DFT results

SiO<sub>2</sub>/4H-SiC(11-20) interface, Si on C's site (charge +1; spin moment 1 μB; 6.9 Å into the 4H-SiC from the interface; nearest its centre are Si at 0.0 Å, Si at 2.2 Å and Si at 2.2 Å) in a stack by PBEsol on HSE06 geometries (remark: atoms' shifts narrowly missed their lab check; one small model of the interface) => defect-induced ΔE<sub>B</sub>(C 1s) (initial state, one atom 3.1 Å from the defect center, highest of 4 distinct values there) 0.66 eV, initial-state Si 2p binding energy shift due to the defect, for a single atom 3.2 Å from the defect centre 0.59 eV, defect-induced initial-state C 1s core-level shift averaged over 2 atoms at 3.2 Å from the defect centre, 3rd highest of the 3 groups at that distance 0.35 eV, defect-induced initial-state C 1s core-level shift averaged over 2 atoms at 3.2 Å from the defect centre, 2nd highest of the 3 groups at that distance 0.41 eV, initial-state C 1s binding-energy shift caused by the defect (mean over 2 atoms 3.2 Å from the defect's centre, the highest in value of 3 sorts there) 0.62 eV